First-principles data

Compound	Space group	System	Functional	Remark	Result	lab value
4H-SiC	P63mc	neutral Co interstitial, 72-atom cell, from the pure elements	r2SCAN	-	formation energy 5.39 eV	-
monoclinic Nb2WMo2S10	Cm	-	r2SCAN+D3(BJ)	-	formation energy -1.14 eV per atom	-
trigonal RbLi2AcBi2	P-3m1	-	HSE06	-	formation energy -0.82 eV per atom	-
rhombohedral In4Ga3Sb7	R3	neutral Sb self-interstitial (Sb_i), 28-atom cell, μ_i = μ_i(pure element)	PBEsol	doubtful	formation energy 2.48 eV	-
rhombohedral SnS2	R-3m	Cr substitutional on Sn (CrSn) (site 1 of 2), 1 of 12 replaced	HISS	-	calculated widest gap near the Fermi level 1.550 eV; calculated gap between filled and empty levels 0.285 eV; net spin moment of the cell 2 μB; largest spin moment on one atom 3.076 μB	undoped SnS2 (CdI2 type, berndtite, P-3m1): band gap 2.2 eV
trigonal YIr2O6	P-31m	(11-20) surface, d_slab = 5.2 Å	MS-B86bl	not the ground state; doubtful: it includes the strain energy of another functional's geometry	surface energy 1.18 J/m²	-
orthorhombic FeB	Pnma	-	WC	-	net magnetic moment 0.55 μB per atom	saturation moment per atom 0.56 μB (FeB type, bulk magnetic measurements)
triclinic Zr3SnSe6Te2	P1	-	mBEEF	-	density of states within about 0.4 eV of the Fermi level 0.215 states/eV per atom	-
tetragonal La2Sc2BiSb	I4mm	-	PET-OMat-S (machine-learned potential)	-	shear modulus (Hill average) 25.57 GPa; Young's modulus (Hill average) 66.92 GPa; elastic constant C11 82.12 GPa; elastic constant C12 52.03 GPa; elastic constant C13 40.71 GPa; elastic constant C33 93.19 GPa	-
hexagonal Ti3Ir2Ga3	P-62m	-	TASK	-	density of states within about 0.4 eV of the Fermi level 0.356 states/eV per atom	-
NiAu5Cu6	Cmmm	(010) surface, 5.8 Å film	HSE06	doubtful	density of states within about 0.2 eV of the Fermi level 0.275 states/eV per atom	-
orthorhombic ordered Cd0.75Zn0.25Se0.5Te0.5	Pmm2	neutral Cd antisite on the Te site (CdTe) (next to 4 Cd), supercell of 32 atoms	WC	-	calculated widest gap near the Fermi level 0.246 eV; calculated gap between filled and empty levels 0.246 eV	-
TaNiAl2	-	thin film exposing the (110) face, about 8 Å thick, orientation given in the ordered crystal's axes, with gallium in place of the outermost aluminum	optB88-vdW	-	calculated band gap 0.00 eV	-
tetragonal Cs2NaLaBr4Cl2	I4/mmm	-	HSE06@PBE	-	calculated band gap 5.79 eV	-
VMo2	C2/m	(001) surface, 8.7 Å film	HSE06	doubtful: it includes the strain energy of another functional's geometry	surface energy 3.14 J/m²	-
trigonal Sc3Cu2Zn	P-3m1	neutral interstitial O atom (O_i), 36-atom cell, μ_i = μ_i(pure element)	PBEsol	-	formation energy -4.25 eV	-